AmZr2F11 [Ibam] by r²SCAN => nearest-neighbour Zr–F distance 2.04 angstrom, nearest-neighbour Am–F distance 2.37 angstrom
MgPd2Sb2 [Pmmn] by r²SCAN => interband part of Im ε(ω) at a photon energy of 0.5 eV 89, interband part of Im ε(ω) at a photon energy of 0.75 eV 53, interband part of Im ε(ω) at a photon energy of 1 eV 39, interband part of Im ε(ω) at a photon energy of 1.25 eV 30, interband part of Im ε(ω) at a photon energy of 1.5 eV 19, interband part of Im ε(ω) at a photon energy of 2 eV 12